Simulation summary

single Cu adatom at an A-type step on Cu(111) with Ni in every other edge site; transition-state theory on RPBE with r2SCAN+rVV10's prefactor (remark: the same calculation in r2SCAN+rVV10 missed its lab check on barriers; the added element's arrangement is assumed); hopping rate per path along the step edge, at its foot, at 25 °C 3.1e+06 s⁻¹; hopping rate per path along the step edge, at its foot, at 100 °C 5.3e+07 s⁻¹; hopping rate per path along the step edge, at its foot, at 250 °C 1.3e+09 s⁻¹; hopping rate per path along the step edge, at its foot, at 400 °C 8.1e+09 s⁻¹
single Ru adatom at a type-A step edge (square microfacet) of Ru(0001) with every third edge atom replaced by In; transition-state theory on r2SCAN+rVV10 with PBEsol's prefactor (remark: this method missed its lab check on barriers; the adatom is metastable, as it's lower once it enters or rearranges the surface; the slab's magnetism may be an artefact; the added element's arrangement is assumed); hopping rate per path along the step edge, at its foot, at 25 °C 5.4e-10 s⁻¹; hopping rate per path along the step edge, at its foot, at 100 °C 1.5e-05 s⁻¹; hopping rate per path along the step edge, at its foot, at 250 °C 1.8 s⁻¹; hopping rate per path along the step edge, at its foot, at 400 °C 1200 s⁻¹
Rh/Rh(111), single adatom at a B-type step with alternating Rh and Ni edge atoms; transition-state theory on r2SCAN+rVV10 with PBEsol's prefactor (remark: this method missed its lab check on barriers; functionals disagree on its spin; the slab's magnetism may be an artefact; the added element's arrangement is assumed); hopping rate per path along the step edge, at its foot, at 25 °C 460 s⁻¹; hopping rate per path along the step edge, at its foot, at 100 °C 37000 s⁻¹; hopping rate per path along the step edge, at its foot, at 250 °C 5.6e+06 s⁻¹; hopping rate per path along the step edge, at its foot, at 400 °C 9e+07 s⁻¹